First-principles data

GGA-PBEsol run on (-111)-oriented monoclinic HfO2 with a bare surface, band of the antisymmetric deformation of CH3 bonded to Si (6 modes per cell) at the reacting site after the step SiMe3Cl → SiMe3* + Cl*, slab model with a cell area of 1.3 nm² (remark: not checked against measurements; the product may have lower forms; rough, from few k-points) finished: in-plane IR intensity per cell (x + y) = 5.1 km/mol